Computed values

At the HSE06 hybrid DFT level, a Cr_i center in greenockite (CdS) shows a distance from the Cr atom to its nearest neighbour, S (charge +2) of 2.55 Å and a distance from the Cr atom to its nearest neighbour, S (charge +1) of 2.48 Å.